According to HSE, Ba5Ga4Se10 (Fmm2) has a calculated energy band gap of 2.84 eV.